Computed values

a free-standing (0001) film of 10 cation layers cut from wurtzite (P63mc) GaN, 2×2 cell, with 3 × (OH⁻ added on the positive face and H⁺ added on the negative face) per 35 Å² cell by LDA on r2SCAN+rVV10 geometries (remark: not checked against measurements; sensitive to the arrangement of H) -> E_vac at the face with positive polarisation charge referenced to E_vac at the face with negative polarisation charge 1.19 eV
free-standing Hf₀.₅Zr₀.₅O₂ slab (parent phase: polar orthorhombic Pca21, orientation: (101), cation layers: 8), polar axis c, Hf and Zr in alternate planes, with 1 × (O replaced by 2 Cl) on each face per 37 Å² cell by r2SCAN on r2SCAN+rVV10 geometries (remark: not checked against measurements; it may have no barrier to the lower form; only metastable) -> E_vac at the face with positive polarisation charge referenced to E_vac at the face with negative polarisation charge -1.80 eV
free-standing ZrO₂ slab (parent phase: polar orthorhombic Pca21, orientation: (111), cation layers: 5), polar axis c, at -1.5% biaxial strain, bare by r2SCAN+rVV10 (remark: not checked against measurements; it may have no barrier to the lower form; only metastable) -> E_vac at the face with positive polarisation charge referenced to E_vac at the face with negative polarisation charge -1.97 eV
freestanding polar orthorhombic (Pmn2_1) HfO₂ (011) slab with 5 cation layers, indexed on a 3.4 × 5.1 × 3.8 Å cell, at +1.5% biaxial strain, bare by r2SCAN on r2SCAN+rVV10 geometries (remark: not checked against measurements; it may have no barrier to the lower form; only metastable) -> E_vac at the face with positive polarisation charge referenced to E_vac at the face with negative polarisation charge 0.00 eV